Within optB88-vdW//rev-vdW-DF2, Ir(CH2CHCH2)(CO)3* + O* -> Ir(CH2CHCH)(CO)3* + OH* on Ir (100) (remark: the same calculation in rev-vdW-DF2 missed its lab check) is found to have an E_act vs. separately adsorbed reactants of 1.29 eV.
Within optB88-vdW//rev-vdW-DF2, the surface reaction Hf(NH)Br4(ads) + H(ads) → Hf(NH)Br3(ads) + HBr(ads) on Hf/N-terminated HfN(100) (remark: the same calculation in rev-vdW-DF2 missed its lab check; a much lower path may exist; the path's real top is probably higher; only an estimate, as no saddle converged; a reactant or product has no intact minimum) is found to have an E_act vs. separately adsorbed reactants of 2.43 eV.
Within optB88-vdW//rev-vdW-DF2, the Langmuir–Hinshelwood step MoCl5* + H* → MoCl4* + HCl* on H-precovered (14.8 H per nm²), Si-terminated Mo3Si(110) (1.35 nm² cell) (remark: the same calculation in rev-vdW-DF2 missed its lab check on clean surfaces' barriers; the layer rearranges into a higher form than its reference, and a lower one may exist; only an estimate, as no saddle converged) is found to have an E_act vs. separately adsorbed reactants of 1.33 eV.
Within rev-vdW-DF2, the reaction Al(CH3)2Cl* + CuCl* → Al(CH3)2Cl2* + Cu* on Al/Cu-terminated θ-CuAl2(101) (remark: this method missed its lab check; the surface itself rearranges; the path's real top is probably higher; only an estimate, as no saddle converged) is found to have an E_act vs. separately adsorbed reactants of 0.45 eV.
Within RPBE//rev-vdW-DF2, the reaction Rh(CH2CHCHCH2)(Cp)* + O* → Rh(CH2CHCHCH2)* + cyclo[CH(O)CHCHCHCH]* on Rh(111) precovered with 10.2 O per nm² (1.57 nm² cell) (remark: an adsorbate's ring lies on the surface, and has nearly left its metal; the barrier may be too high, as the path starts above the reactants' lowest state; the barrier may be too low, as DFT didn't follow the whole path; DFT didn't follow the whole path) is found to have an E_act vs. separately adsorbed reactants of 1.95 eV.
Within rev-vdW-DF2, the Langmuir–Hinshelwood step WBr5* + Si* → WBr4* + SiBr* on Si-precovered (14.5 Si per nm²), Si-terminated tetragonal WSi2(112) (1.24 nm² cell) (remark: this method missed its lab check on clean surfaces' barriers; it may split as it lands; the surface itself rearranges; the search may have missed a lower arrangement of the layer; only an estimate, as no saddle converged) is found to have an E_act vs. separately adsorbed reactants of 1.49 eV.